compound, space group, case, functional, average outward displacement of the defect's nearest neighbors [Å], displacement d_max of the most displaced host atom [Å]
Sc₄SnBiN₂, P6̄m2, "neutral antisite tin on the scandium sublattice (Sn_{Sc}) (site 1 of 2), 32-atom host supercell", r2SCAN, 0.168, 0.179